compound, space group, theory, density of states within about 0.2 eV of the Fermi level [states/eV per atom], mean Fermi velocity [10⁵ m/s]
ScPdAuZn, F-43m, WC, 0.467, 7.013